DFT-r2SCAN predicts that Pd14BiSb in P4/mmm, No. 123 has a calculated band gap including spin-orbit coupling of 0.00 eV.
DFT-HSE06 predicts that Sr3Ni2Cu2Sb4 in P-3m1 has a calculated band gap including spin-orbit coupling of 0.00 eV.
DFT-r2SCAN predicts that Ti4AuZn in P4/mmm has a calculated band gap including spin-orbit coupling of 0.00 eV.
DFT-r2SCAN predicts that IrPtZnGa in F-43m, No. 216 has a calculated band gap including spin-orbit coupling of 0.00 eV.
DFT-r2SCAN predicts that Cu3AlTe4 in P-43m, No. 215 has a calculated band gap including spin-orbit coupling of 0.00 eV.
DFT-r2SCAN gives Ca2Pt3Ga4Ge in P-4m2, No. 115 a calculated band gap including spin-orbit coupling of 0.00 eV.
DFT-HSE06 predicts that SrCu4Sb2 in R-3m has a calculated band gap including spin-orbit coupling of 0.00 eV.
DFT-r2SCAN predicts that TiW3N4 in Pm-3m, No. 221 has a calculated band gap including spin-orbit coupling of 0.00 eV.